We ran DFT (r2SCAN) on a Ga atom (neighbours O at 1.81, 1.84, 1.87 and 1.90 Å; nearest metal Zn at 2.80 Å) in a-InGaZnO₄ at a low density of 5.24 g/cm³ (defect-free, quenched sample 1) (remark: not checked against measurements; a learned potential made the glass) and found that its Ga 1s binding energy shift in the initial-state approximation, relative to the Ga mean in the pristine film is 0.48 eV.